Computed values

r2SCAN+rVV10//rev-vdW-DF2 run on reaction Ru(PhEt)(chd)* → Ru(cyclo[C(CH2CH2)CHCHCHCHCH])(chd)* + H* on Ru(10-15) precovered with 5.9 CO per nm², 1.69 nm² cell, PhEt: ethylbenzene, chd: 1,3-cyclohexadiene (remark: the same calculation in rev-vdW-DF2 missed its lab check on clean surfaces' barriers) finished: transition-state level on the energy profile, with the gas-phase reactant as zero = -4.61 eV, ΔE_a,app (covered − clean), with gas-phase reference states = 1.10 eV
rev-vdW-DF2 run on Mo(CH2CHCH2)4(ads) → Mo(CH2CHCH2)3(CH2CHCH)(ads) + H(ads) on Mo(110) at a CH2CHCH2 precoverage of 2.9 nm⁻², cell cross-section 1.75 nm^2 (remark: this method missed its lab check on clean surfaces' barriers; the layer rearranges into a higher form than its reference, and a lower one may exist; the search may have missed a lower arrangement of the layer; a lower path may have been missed; any barrier to entering the layer is left out) finished: transition-state level on the energy profile, with the gas-phase reactant as zero = -0.31 eV